Calculations on Sn2W [P6222] with DFT-PBEsol yield a calculated density of 12.21 g cm⁻³, a nearest-neighbor distance averaged over all atoms of 2.887 Å, a cell parameter a of 5.168 Å, a lattice constant c of 7.433 Å and a mean Sn-site bond distance (CN = 14) of 3.129 Å.